AsC2GeTi4 in P-6m2 by r²SCAN → C11 298 GPa, C12 94.8 GPa, C13 110 GPa, C33 320 GPa, C44 138 GPa